[r2SCAN+rVV10] KTlIn₂Se₄ (No. 124), (100) face: surface energy = 0.3 J/m^2
[r²SCAN] MnSi₆₂S (No. 160): highest magnetic moment on any atom = 3.80 μB, magnetization = 0.00 T, energy of the lowest non-ferromagnetic order relative to the ferromagnetic state = -5 meV per magnetic atom
[r²SCAN] Sc4Ag3Ga (P4/mmm): crystallographic density Dx = 6.05 g/cm³, energy relative to competing phases = 10 meV/atom, atomization energy per atom = 3.82 eV atom⁻¹, DOS(EF) = 0.59 per eV per atom
[r²SCAN] Nb₅AlSb₂ (No. 140): V/N = 18 Å³ per atom
[OFR2] Ru₂TiAl (No. 51): crystallographic density Dx = 8.38 g/cm³, DOS(EF) = 0.59 per eV per atom
[r²SCAN] RbV₁₂S₄ (No. 65) (remark: the magnetic order is undecided): net magnetization = 0.0 Bohr magnetons per atom
[r2SCAN+rVV10] CsRbSc₂O₄ (No. 7): V/N = 20 Å³ per atom
[r²SCAN] YRh2In (Fm-3m): bulk modulus B = 142 GPa
[r²SCAN] CsPr₅Ru₉Ir₃Si₁₀Sb₂ (No. 25): crystallographic density Dx = 8.19 g/cm³, energy relative to competing phases = 70 meV/atom, DOS(EF) = 0.47 per eV per atom
[r²SCAN] Al8CO4N4 (P3): V/N = 11 Å³ per atom
[r2SCAN+rVV10] CsAgBr2 (Cmcm): bulk modulus B = 22 GPa
[HSE06] Li₂HgGaAlS₅ (No. 5): calculated E_gap = 3.1 eV
[r²SCAN] Ti₂SnO₆ (No. 136): formation energy = -2.8 eV atom⁻¹
[r²SCAN] β-NaFeO2-type CdGeN₂: clamped-ion permittivity ε∞ computed with the r2SCAN functional = 6.10
[HSE06] Ba₃Sc₂HfO₈ (No. 123): calculated minimum direct band gap = 3.16 eV
[r²SCAN] RbAlTe₂ (No. 140): crystallographic density Dx = 4.38 g/cm³, energy relative to competing phases = 18 meV/atom, atomization energy per atom = 3.19 eV atom⁻¹
[r2SCAN+rVV10] scheelite-type RbReO₄, (112) face: surface energy = 0.3 J/m^2
[r2SCAN+rVV10] Zn3BeTe4 (P63mc), (10-10) surface: valence band maximum below the vacuum level = 5.4 eV
[r²SCAN] alpha′-NaV₂O₅: formation energy = -2.6 eV atom⁻¹
[r²SCAN] Zr₄NbHgCdTlB₈ (No. 156), (0001) face: surface energy = 0.4 J/m^2
[r²SCAN] ScNi (Pm-3m), (111) surface, no spin: WF = 3.3 eV
[r2SCAN+rVV10] Mg₂SnTe₂I₂ (No. 164): calculated minimum direct band gap = 1.71 eV
[r2SCAN+rVV10] La12PtBi6Se5 (C2/m): crystallographic density Dx = 7.55 g/cm³, energy relative to competing phases = 37 meV/atom, atomization energy per atom = 5.24 eV atom⁻¹, DOS(EF) = 0.43 per eV per atom
[r2SCAN+rVV10] TlBaMg₂VO₄(PO₄)₂ (No. 147): net magnetization = 0.0 Bohr magnetons per atom
[r²SCAN] Ti₄W₅Re₃Au₃ (No. 107): net magnetization = 0.0 Bohr magnetons per atom
[HSE06] Ca3SnO (P63/mmc): net magnetization = 0.0 Bohr magnetons per atom
[r2SCANh] CdSb32O47 (P1): crystallographic density Dx = 5.57 g/cm³
[r²SCAN] RhAl₂ (No. 225), (110) face: WF = 4.5 eV
[r²SCAN] MnNi₃Al₄ (No. 123), (103) face: surface energy = 1.9 J/m^2
[r²SCAN] LiPd₄ (No. 87), (110) face: WF = 3.8 eV
[HSE06] Be₂GaGe₂N₅ (No. 36): calculated minimum direct band gap = 3.72 eV, calculated band gap including spin-orbit coupling = 3.72 eV
[r²SCAN] La₃YSi₄O₁₃ (No. 2): crystallographic density Dx = 4.84 g/cm³, energy relative to competing phases = 42 meV/atom, atomization energy per atom = 6.80 eV atom⁻¹